Calculated properties

Q: What does hybrid DFT (HSE06) give for a Zn antisite on the Ga site in monoclinic InGaZnO$_4$ (IGZO) (P2/m, no. 10) (Ga and Zn ordered in rows, charge 0, spin 1/2, about Cs symmetry, nucleus: Ga with 5 O at 1.88 to 2.00 Å, 1.94 Å from the atom with the most spin) (remark: the isotropic part lacks core polarization)?
A: The principal ⁶⁹Ga hyperfine value (smallest in size) is -66.4 MHz, the principal ⁶⁹Ga hyperfine value (middle in size) is -68.8 MHz and the principal ⁶⁹Ga hyperfine value (largest in size) is -70.8 MHz.

Task: estimate the hybrid DFT (HSE06) result for Pca2₁ Hf$_{0.5}$Zr$_{0.5}$O$_2$ with 12.5% C on the cation sites (unstressed, one Hf$_{14}$Zr$_{14}$C$_4$O$_{64}$ special quasi-random structure, single-domain, long axis labelled 1, positive 3 along the polarization relative to the fluorite parent phase) (remark: not checked against measurements; functionals disagree widely).
Answer: piezoelectric constant e33 -0.40 C/m²